Computed values

A neutral O vacancy (site 4 of 4) in BaSrTi2O6 (space group P4mm) (30-atom cell) was studied in optB88-vdW+U (remark: doubtful: the moment doesn't fit the electron count, so bands are partly filled on this k-mesh), where its total spin magnetic moment of the cell equals 1.125 μB and its maximum local spin moment equals 0.163 μB.
A neutral Mg vacancy in MgZnO2 (space group P3m1) (36-atom cell) was studied in r2SCAN meta-GGA, where its total spin magnetic moment of the cell equals 2 μB and its maximum local spin moment equals 0.287 μB.
C incorporated on the N sublattice (next to 3 In and 3 Y) in yttrium scandium indium nitride Y2ScInN4 (space group R3m) (x_C = 6.25%) was studied in DFT (PBE) (remark: doubtful), where its total spin magnetic moment of the cell equals 0.000 μB and its maximum local spin moment equals 0.000 μB.
A neutral vacant Ga site (site 1 of 2) in Ga3AlB2P6 (space group Cm) (simulation box of 36 atoms) was studied in DFT (PBE) (remark: doubtful), where its total spin magnetic moment of the cell equals 0.219 μB and its maximum local spin moment equals 0.020 μB.
A neutral N vacancy (next to 2 Ge and 1 Si) in Ge3Si3N8 (space group R3) (28-atom cell) was studied in DFT (PBEsol) (remark: doubtful: the moment doesn't fit the electron count, so bands are partly filled on this k-mesh), where its total spin magnetic moment of the cell equals 0.854 μB and its maximum local spin moment equals 0.155 μB.
Within DFT (PBEsol), Lu incorporated on the Sr sublattice in Sr2NiTeO6 (space group I4/m) (1 of 6 replaced) (remark: not the ground state) is found to have a total spin magnetic moment of the cell of 5.006 μB and a maximum local spin moment of 1.398 μB.
A neutral vacant Ti site in cubic strontium titanium trioxide (simulation box of 40 atoms) was studied in PBE+U (remark: doubtful: the moment doesn't fit the electron count, so bands are partly filled on this k-mesh), where its total spin magnetic moment of the cell equals 3.332 μB and its maximum local spin moment equals 0.360 μB.
A neutral vacant P site (site 3 of 3) in Al4P3As (space group Cm) (simulation box of 32 atoms) was studied in DFT (PBEsol) (remark: doubtful: the moment doesn't fit the electron count, so bands are partly filled on this k-mesh), where its total spin magnetic moment of the cell equals 0.667 μB and its maximum local spin moment equals 0.054 μB.
A neutral Mo interstitial in Mo2S3Te (space group P3m1) (simulation box of 24 atoms) was studied in DFT-LDA (remark: doubtful: the moment doesn't fit the electron count, so bands are partly filled on this k-mesh), where its total spin magnetic moment of the cell equals 0.709 μB and its maximum local spin moment equals 0.274 μB.
Bi incorporated on the Ge sublattice (site 1 of 2) in Ge3SiO8 (space group Cmmm) (1 of 6 replaced) was studied in rSCAN (remark: doubtful), where its total spin magnetic moment of the cell equals 0.348 μB and its maximum local spin moment equals 0.082 μB.
Within DFT (PBEsol), Mn substituting for Cd (site 1 of 5) in Cd5SeTe4 (space group Cm) (1 in 15) is found to have a total spin magnetic moment of the cell of 5 μB and a maximum local spin moment of 4.181 μB.
A neutral vacant Ga site (next to 3 As and 1 P) in CuPt-ordered Ga2PAs (simulation box of 28 atoms) was studied in DFT (PBE) (remark: doubtful: the moment doesn't fit the electron count, so bands are partly filled on this k-mesh), where its total spin magnetic moment of the cell equals 0.674 μB and its maximum local spin moment equals 0.119 μB.
A neutral Cu interstitial defect in Ruddlesden-Popper Sr2MnO4 (simulation box of 28 atoms) was studied in LDA+U, where its total spin magnetic moment of the cell equals 0.997 μB and its maximum local spin moment equals 3.391 μB.
Within PBE+D3(BJ), Sn substituting for Bi in Cu2Bi2Al2S3Cl8 (space group P63/m) (1 in 4) (remark: doubtful) is found to have a total spin magnetic moment of the cell of 0.202 μB and a maximum local spin moment of 0.052 μB.
Cd substituting for Bi in a sheet of BiSbSeTe2 (1 in 4) was studied in DFT-LDA (remark: doubtful), where its total spin magnetic moment of the cell equals 0.021 μB and its maximum local spin moment equals 0.002 μB.
Within DFT (PBE), N incorporated on the O sublattice (next to 1 Ge) in Hf2GeSiO8 (space group I-4) (x_N = 6.25%) is found to have a total spin magnetic moment of the cell of 1 μB and a maximum local spin moment of 0.517 μB.
Zr incorporated on the Sc sublattice in cryolite-type Na3ScCl6 (1 of 4 replaced) was studied in DFT (PBE), where its total spin magnetic moment of the cell equals 1 μB and its maximum local spin moment equals 0.526 μB.
Within r2SCAN+D3(BJ)-ATM, a neutral Rb vacancy in RbCaF3 (space group Pm-3m) (40-atom cell) is found to have a total spin magnetic moment of the cell of 1 μB.
Within DFT (PBEsol), a neutral Co interstitial in intermetallic YCoGa5 (space group P4/mmm) (simulation box of 28 atoms) (remark: doubtful) is found to have a total spin magnetic moment of the cell of 0.594 μB and a maximum local spin moment of 0.435 μB.
Within DFT (PBEsol), Pb incorporated on the Al sublattice (site 3 of 3) in gallium aluminum arsenide GaAlAs2 (space group P3m1) (1 of 12 replaced) (remark: doubtful: the moment doesn't fit the electron count, so bands are partly filled on this k-mesh) is found to have a total spin magnetic moment of the cell of 0.556 μB and a maximum local spin moment of 0.068 μB.
As incorporated on the S sublattice (site 3 of 3) in ZrTiS3Se (space group P3m1) (1 of 12 replaced) was studied in PBE+D3(BJ) (remark: doubtful), where its total spin magnetic moment of the cell equals 0.290 μB and its maximum local spin moment equals 0.031 μB.
Within DFT (PBEsol), Sn substituting for Sb (site 2 of 2) in a sheet of Bi2Sb2SeSTe4 (1 in 4) (remark: doubtful) is found to have a total spin magnetic moment of the cell of 0.000 μB and a maximum local spin moment of 0.000 μB.
Within DFT (PBEsol), a neutral vacant Te site (next to 3 Bi) in a sheet of manganese bismuth telluride MnBi2Te4 (simulation box of 28 atoms) is found to have a total spin magnetic moment of the cell of 20 μB and a maximum local spin moment of 4.047 μB.
Within DFT (PBE), a neutral Ga vacancy (next to 3 As and 1 Sb) in Ga3PAsSb (space group P3m1) (24-atom cell) (remark: doubtful) is found to have a total spin magnetic moment of the cell of 0.177 μB and a maximum local spin moment of 0.016 μB.